Computed values

Q: What does r²SCAN give for La5Pd5Cu2 (space group C2/m)?
A: The λ at the reflectance dip is 480 nm and the minimum reflectance of the dip is 41 %.

Q: What does r2SCAN+rVV10 give for C8H14O4 (space group P1)?
A: The elastic tensor component C44 is 5.3 GPa, the elastic tensor component C55 is 5.9 GPa, the elastic tensor component C66 is 7.4 GPa, the elastic tensor component C14 is 0.5 GPa, the elastic tensor component C15 is 1.0 GPa and the elastic tensor component C16 is 0.4 GPa.

Task: estimate the r²SCAN result for LaAuIn3 (space group I4mm).
Answer: modulus of rigidity 29.1 GPa, E 76.9 GPa, Poisson ratio (ν) 0.32, crystal density 8.87 g/cm^3, K 71.6 GPa and universal anisotropy index A^U 0.21

Q: What does r²SCAN give for CaSc4Se5 (space group C2/m)?
A: The unscreened Drude plasma energy is 3.11 eV, the minimum Drude plasma frequency over polarization directions is 2.19 eV, the energy of the lowest-lying plasmon is 2.17 eV, the width of the transparent region above the plasmon frequency is 0.00 eV, the plasmonic FOM (−Re ε/Im ε) at 633 nm is 0.96 and the solar absorptance of an opaque sample is 48 %.

Q: What does r²SCAN give for Mn3Pd2Au4 (space group P-1)?
A: The Mn–Pd nearest-neighbor distance is 2.71 Å, the Mn–Au nearest-neighbor distance is 2.76 Å and the Pd–Au nearest-neighbor distance is 2.76 Å.

Q: What does r2SCAN + spin-orbit coupling give for BaAcO2Br (space group I4mm)?
A: The Eg (r2SCAN+SOC) is 3.54 eV.

Q: What does r²SCAN give for NdCrGe3 (space group P6_3/mmc)?
A: The Nd 5d PDOS per atom integrated over occupied states is 2.2, the band center ε_5d − EF of occupied Nd states is -3.70 eV, the Cr 3d PDOS per atom integrated over occupied states is 5.2, the band center ε_3d − EF of occupied Cr states is -2.44 eV, the Ge 4s PDOS per atom integrated over occupied states is 1.4 and the band center ε_4s − EF of occupied Ge states is -9.30 eV.

Q: What does r²SCAN give for MgAgZn (space group Immm)?
A: The Vzz at the Mg nucleus is -0.40 ×10²¹ V/m², the η of the EFG at Mg is 0.06, the absolute value of the nuclear quadrupole coupling constant of magnesium is 1.92 MHz, the frequency of the uppermost Mg NQR line is 0.575 MHz, the Vzz at the Ag nucleus is 5.90 ×10²¹ V/m² and the η of the EFG at Ag is 0.34.